{"formula": "Al3GaO6", "sg": "Pm", "xc": "DFT-PBEsol", "static dielectric constant ε0": 13.1}
{"formula": "aluminum indium oxide (AlInO3)", "sg": "No. 155", "xc": "DFT-PBEsol", "static dielectric constant ε0": 13.1}
{"formula": "ordered Si1.5Ge0.5N2O", "sg": "No. 1", "xc": "DFT-PBE", "static dielectric constant ε0": 6.6}
{"formula": "sodium azide (NaN3)", "sg": "No. 12", "xc": "DFT-PBEsol", "static dielectric constant ε0": 4.9, "experiment": "NaN3 (R-3m): static permittivity 6.4"}